[r²SCAN+rVV10] Sr5As4 (Cmce): elastic constant (C11) = 88.3 GPa, elastic constant (C12) = 19.1 GPa, elastic constant (C13) = 20.2 GPa, elastic constant (C22) = 89.7 GPa, elastic constant (C23) = 24.0 GPa, elastic constant (C33) = 87.4 GPa
[DFT (r2SCAN)] Y4GeSi3 (Pmm2): elastic constant (C44) = 61.7 GPa, elastic constant (C55) = 49.4 GPa, elastic constant (C66) = 103 GPa
[DFT (r2SCAN)] La2Ni3AuSi4 (P-4m2): elastic constant (C11) = 225 GPa, elastic constant (C12) = 60.1 GPa, elastic constant (C13) = 97.7 GPa, elastic constant (C33) = 208 GPa, elastic constant (C44) = 90.1 GPa, elastic constant (C66) = 45.3 GPa
[DFT (r2SCAN)] MgMnP (P4/nmm): elastic constant (C11) = 125 GPa, elastic constant (C12) = 27.1 GPa, elastic constant (C13) = 40.1 GPa, elastic constant (C33) = 168 GPa, elastic constant (C44) = 62.8 GPa, elastic constant (C66) = 50.0 GPa
[DFT (r2SCAN)] InRhIrO6 (P-31c): elastic constant (C11) = 294 GPa, elastic constant (C12) = 166 GPa, elastic constant (C13) = 140 GPa, elastic constant (C33) = 188 GPa, elastic constant (C44) = 84.3 GPa, elastic constant (C15) = -11.3 GPa
[DFT (r2SCAN)] ZnAlPS (R3m): elastic constant (C11) = 150 GPa, elastic constant (C12) = 53.0 GPa, elastic constant (C13) = 44.3 GPa, elastic constant (C33) = 164 GPa, elastic constant (C44) = 38.7 GPa, elastic constant (C14) = -14.3 GPa
[DFT (r2SCAN)] Ba2Pt2In (Immm): elastic constant (C11) = 103 GPa, elastic constant (C12) = 54.6 GPa, elastic constant (C13) = 49.2 GPa, elastic constant (C22) = 87.1 GPa, elastic constant (C23) = 35.4 GPa, elastic constant (C33) = 71.9 GPa
[DFT (r2SCAN)] NiPt3 (C2/m): elastic constant (C11) = 370 GPa, elastic constant (C12) = 161 GPa, elastic constant (C13) = 188 GPa, elastic constant (C22) = 406 GPa, elastic constant (C23) = 190 GPa, elastic constant (C33) = 342 GPa
[r²SCAN+rVV10] scandium(III) telluride (Fddd): elastic constant (C11) = 71.4 GPa, elastic constant (C12) = 20.6 GPa, elastic constant (C13) = 27.0 GPa, elastic constant (C22) = 91.2 GPa, elastic constant (C23) = 16.7 GPa, elastic constant (C33) = 83.0 GPa
[r²SCAN+rVV10] BaP3 (C2/m): elastic constant (C44) = 33.0 GPa, elastic constant (C55) = 26.8 GPa, elastic constant (C66) = 26.7 GPa, elastic constant (C15) = -10.0 GPa, elastic constant (C25) = -6.9 GPa, elastic constant (C35) = -0.2 GPa
[DFT (r2SCAN)] LaMn10Si2 (C2): elastic constant (C46) = 1.6 GPa
[r²SCAN+U] iron(III) selenate (P2_1/c): elastic constant (C44) = 31.1 GPa, elastic constant (C55) = 35.8 GPa, elastic constant (C66) = 45.5 GPa, elastic constant (C15) = 5.5 GPa, elastic constant (C25) = 3.8 GPa, elastic constant (C35) = 8.2 GPa